Computed values

When a C atom (in CH2O; bonded to 2 H and O, and to Pt of the surface) of the adsorbed product of the step OMe* → H2C=O* + H* (earlier: OMe is adsorbed alone) on adsorbate-free Pt (111) facet (coverage 0.94 × 10¹⁴ cm⁻²) is calculated with r²SCAN ΔSCF on r²SCAN+rVV10 geometries (remark: the program warned about the relaxation's electronic state; the product may have lower forms), the C 1s binding energy (referenced to the Fermi level, calibrated to one measured line) is 284.54 eV.